According to DFT (r2SCAN), an ultrathin sheet of ordered MgSbSe0.5S2.5 (remark: doubtful: it includes the strain energy of another functional's geometry) has an E_mix (reference: MgSbSe3 and MgSbS3 sheets of the same type) of 0.639 meV per atom.